r2SCAN+rVV10 run on Al2 K2 Pu1 Sb4 in C2/m finished: magnitude of CQ(Al) = 2.89 MHz, highest-frequency Al NQR line = 0.862 MHz
r2SCAN+U run on CoF3 in C2/c finished: 3d orbital population per Co atom (occupied states) = 6.6, barycentre of the filled part of the Co 3d band referenced to the valence band edge Ev = -4.33 eV, 2p orbital population per F atom (occupied states) = 5.7, barycentre of the filled part of the F 2p band referenced to the valence band edge Ev = -2.26 eV
DFT-r2SCAN run on Ga3 Mg2 Rh1 in C2/c finished: average Bader volume of Mg = 6.2 Å3, average Bader volume of Rh = 28.3 Å3, average Bader volume of Ga = 19.9 Å3
DFT-r2SCAN run on Au1 O6 Sc1 Sr2 in Fm-3m finished: CBM effective mass = 0.58 m₀